Simulation summary

SevenNet-0+D3(BJ) (machine-learned potential) predicts that a neutral C vacancy in Ge2CO2 in I-4m2 (25-atom cell, from the pure elements) has a defect formation enthalpy ΔHf of -0.01 eV. r2SCAN predicts that substitutional sulfur on the germanium site (next to 4 Ge) in Si5Ge4Sn in Imm2 (1 out of 20) has a length of lattice vector a of 3.981 Å, a unit cell dimension b of 3.997 Å, a c lattice constant of 28.32 Å, a mean dopant-site bond length (CN = 4) of 2.529 Å and a volume change per atom of 0.277 %. PBE gives Al3InAs4 in P-43m a crystallographic density Dx of 4.132 g/cm^3, an average nearest-neighbor distance ⟨dNN⟩ of 2.512 Å, a length of lattice vector a of 5.839 Å and a mean separation ⟨d⟩ between arsenic and its 4 closest neighbors of 2.530 Å. PBE+D3(BJ) gives a (110)-oriented slab of KCl (around 8 Å in thickness) an EA of 0.74 eV. r2SCAN gives Mn4Sb3As in P-6m2 a calculated band gap of 0.00 eV. r2SCAN+D3(BJ)+SOC predicts that a (110)-oriented surface of B2 RuAl in Pm-3m (4.2 Å thick film) (remark: doubtful: it includes the strain energy of another functional's geometry) has a surface energy σ of 2.94 J/m2. r2SCAN predicts that the (100) surface of LaOs2Si2 in I4/mmm (8.4 Å film) has a calculated band gap of 0.00 eV. revPBE gives a (100)-oriented surface of ZrHf3O8 in Cmmm (10.3 Å thick film) (remark: doubtful: it includes the strain energy of another functional's geometry) a surface energy σ of 0.96 J/m2. PBEsol predicts that a (100)-oriented surface of β-tin-type InSb in I-4m2 (8.7 Å thick film) has an average nearest-neighbor distance ⟨dNN⟩ of 2.981 Å, a film thickness measured between the outermost atomic centers of 6.081 Å and a min. internuclear distance of 2.939 Å. PBE predicts that the (100) surface of Ga2PAs in C2/m (6.6 Å film) has an average nearest-neighbor distance ⟨dNN⟩ of 2.364 Å, a film thickness measured between the outermost atomic centers of 7.257 Å and a min. internuclear distance of 2.340 Å. PBEsol predicts that FeNiTi2O6 in R3 has a length of lattice vector a of 5.023 Å, a c lattice constant of 13.71 Å, a crystallographic density Dx of 5.090 g/cm^3, an average nearest-neighbor distance ⟨dNN⟩ of 1.914 Å and a mean separation ⟨d⟩ between titanium and its 6 closest neighbors of 1.982 Å. SevenNet-0 (machine-learned potential) predicts that SrMgHf2O6 in I-42m has an E_form of -3.19 eV per atom. r2SCAN predicts that Rb2PtI6 in Fm-3m has an aggregate compressional wave velocity VP of 1.976 km/s, an isotropic aggregate VS of 1.076 km/s and a θD from the mean sound velocity of 103.8 K. r2SCAN gives SnSi7C8 in F-43m a calculated band gap of 1.74 eV. WC predicts that the (10-10) surface of Mn3Ir in P63/mmc (8.8 Å film) (remark: doubtful: it includes the strain energy of another functional's geometry) has a surface energy σ of 3.10 J/m2. RPBE predicts that a (010)-oriented surface of FeNiB2 in Amm2 (5.7 Å thick film) (remark: doubtful) has an E_vac − EF of 4.26 eV.